Calculated properties

Task: estimate the vdW-DF-cx result for Be2RuPt [P4/mmm] (at 2 GPa).
Answer: D(E) averaged from about 0.2 eV below to about 0.2 eV above EF 0.588 states/eV per atom

Q: What does DFT-PBEsol give for the vanadium molybdenum nitride VMoN2 [P-3m1] (+3% biaxial strain in the (0001) plane, other dimensions held)?
A: The average nearest-neighbour interatomic distance is 2.117 Å, the shortest V–neighbor distance in the first coordination shell is 2.093 Å and the distance from V to its farthest first-shell neighbor is 2.093 Å.

Q: What does DFT-PBEsol give for the Fe-Co-Pd-Ni compound Fe7CoPdNi5 [P4mm] (-1% biaxial strain in the (001) plane)?
A: The perpendicular strain ε⊥ along the (001) normal is 1.138 %.

Task: estimate the PBE+D3(BJ) result for NbSSe [P-3m1].
Answer: incompressibility 54 GPa

Task: estimate the PET-OMat-S (machine-learned potential) result for Sr2Cu2SiGe [Pmm2].
Answer: polycrystalline shear modulus in the Voigt-Reuss-Hill approximation 24.20 GPa and VRH-averaged elastic modulus E 62.52 GPa

Task: estimate the HSE06@PBE result for cubic KBH4 [F-43m] (+1% uniaxial strain along [110]).
Answer: computed direct band gap 7.676 eV

Q: What does DFT-r2SCAN give for PbIrPAs [P3m1] (+2% biaxial strain in the (0001) plane, other dimensions held)?
A: The average nearest-neighbour interatomic distance is 2.434 Å, the shortest P–neighbor distance in the first coordination shell is 2.274 Å and the distance from P to its farthest first-shell neighbor is 2.274 Å.

Q: What does DFT (LDA) give for the chromium manganese aluminum nitride CrMn2AlN [P4/mmm]?
A: The volume is 10.2 A^3/atom.

Q: What does DFT-r2SCAN give for the indium gallium aluminum oxide In2GaAlO6 [P-6m2]?
A: The θD from elastic constants is 563.5 K.

Task: estimate the SevenNet-0 (machine-learned potential) result for Al2S2Te [I4_1md].
Answer: elastic stiffness coefficient c44 16.34 GPa, Hill-averaged Poisson ratio 0.203, polycrystalline longitudinal sound velocity 3.590 km/s, speed of sound (shear waves, polycrystal) 2.191 km/s and θD from elastic constants 241.6 K

Q: What does DFT-PBEsol give for CdMnTe2 [P3m1] (remark: not the ground state)?
A: The volume is 32.3 A^3/atom.

Task: estimate the DFT-PBEsol result for TaSi2 [Fddd].
Answer: Fermi-level density of states 0.311 states/eV per atom